Computed values

compound & space group & case & method & remark & result \\
\hline
Ir2ZnAl & Fm-3m & (110) surface, 6.3 Å film & WC & doubtful: it includes the strain energy of another functional's geometry & E$_{surf}$ 2.31 J/m² \\
La$_3$Cu$_2$Sn$_2$(100) & Immm, orthorhombic & slab thickness = 8.8 Å & r2SCAN+D3(BJ)-ATM & - & density of states N(E) averaged over approximately E$_F$ ± 0.2 eV 0.706 states/eV per atom; electron spin polarization in an energy window around E$_F$ 34.88 %; maximum atom-resolved spin moment 0.210 μ_B \\
HBiSe$_2$O$_6$ & - & neutral selenium vacancy defect (site 1 of 2) in a sheet, supercell size: 30 atoms & HISS & - & calculated largest E$_g$ near the Fermi energy 4.104 eV; calculated highest occupied to lowest unoccupied eigenvalue gap 4.104 eV; cell spin magnetic moment 2 μ_B; maximum atom-resolved spin moment 0.650 μ_B \\
Ti$_5$V$_2$C$_3$ & R$\bar{3}$m, rhombohedral & substitutional oxygen on the carbon site (site 1 of 2), 1 out of 12 & HSE06 & doubtful: it includes the strain energy of another functional's geometry & substitution energy E$_{sub}$ -4.50 eV \\